Computed values

amorphous Ta2O5 with 4.7 OH/nm², reaction SiMe3(NMe2) → SiC5H15N(H)* (in which the surface's O-H bond parts, with what it took from the surface in brackets; SiMe3(NMe2) = (dimethylamino)trimethylsilane), cell footprint 1.27 nm², gas pressure set to 10 Pa by transition-state theory on optB88-vdW//r2SCAN+rVV10 (remark: r2SCAN+rVV10 missed its lab check on sticking probabilities; no saddle was found; one patch of a glass that a learned potential made; the product can fall back, so it assumes a further step that takes 1 s; the slab has a lower form) → log10 of the net turnover frequency in s⁻¹ at 150 °C, neglecting competing reactions 3.2, log10 of the net turnover frequency in s⁻¹ at 250 °C, neglecting competing reactions -0.1, log10 of the net turnover frequency in s⁻¹ at 350 °C, neglecting competing reactions -2.4, log10 of the net turnover frequency in s⁻¹ at 450 °C, neglecting competing reactions -4.0